First-principles data

- Li adatom defect in free-standing monolayer WS2 (2H phase): r2SCAN+rVV10 stable charge state at midgap Fermi level 1 e
- H-terminated Ge(110) (apart from the reaction site), band of the As-H stretch of AsH2 bonded to Ge (2 modes per cell) at the reacting site after the step AsH3(g) → AsH2* + H* (at two bonded surface atoms (bare Ge and bare Ge)), computational cell 1.4 nm² in area: r2SCAN+rVV10 (remark: the product may have lower forms) mean bond distance of the stretching bonds 1.520 Å, Cartesian spring constant between the bonded atoms along the internuclear axis 16.8 eV/Å²
- electrode reaction [SnCl2(OH)3(H2O)]⁻ + 2 H⁺ + 2 e⁻ = [SnCl2(OH)]⁻ + 3 H2O in water: PBE0-D3(BJ)/SMD//B3LYP-D4 with 12 explicit outer waters (remark: the method's mean absolute error on like measurements is 0.19 V) E°_red (vs. SHE) 0.30 V
- amorphous InGaZnO4 with a low mass density of 4.75 g cm⁻³, In atom (bonded to 5 O and 1 H; to 6 O without the defect; 2.34 Å from the defect) at an O vacancy holding one H (charge +1; as H on metal; the missing O was bonded to 1 In, 2 Ga and 1 Zn; nearest metals Ga at 1.9 Å, Ga at 2.2 Å, In at 2.3 Å, Zn at 2.5 Å and Ga at 3.0 Å): HSE06 on r2SCAN geometries (remark: such values missed their lab check, which had only other elements; a learned potential made the glass; the sign means little, as η is near 1) ¹¹⁵In nuclear quadrupole coupling constant (C_Q) 210 MHz
- anatase TiO2 [I41/amd], interstitial N: hybrid DFT (HSE06) (remark: this charge state isn't settled) shortest N–O bond length, q = +5 1.23 Å, shortest N–O bond length, q = +3 1.25 Å, shortest N–O bond length, q = -1 1.43 Å
- electron-attachment-induced fragmentation of vapor-phase TiF3(OH) into TiF2(OH)⁻ and neutral F: B2GP-PLYP-D3(BJ)//ωB97X-D3(BJ) (remark: not checked against measurements) thermochemical threshold E_th(0 K) 5.14 eV
- deprotonation of [SbF2(OH)(H2O)2] in water to give [SbF2(OH)2]⁻, H2O and H⁺: ωB97M-V/SMD//B3LYP-D4 with 12 explicit outer waters plus a DLPNO-CCSD(T) correction found without them (remark: the same calculation in ωB97M-V/SMD missed its lab check; the method's mean absolute error on like measurements is 1.9 log units; a structure keeps a stray imaginary mode) pK_a at 25 °C 4.5
- gas-phase electron-impact dissociative ionization SiHBr3 + e⁻ → H⁺ + SiBr3 + 2e⁻: PBE0-D3(BJ)//ωB97X-D3(BJ) (remark: not checked against measurements) thermochemical threshold E_th(0 K) 17.16 eV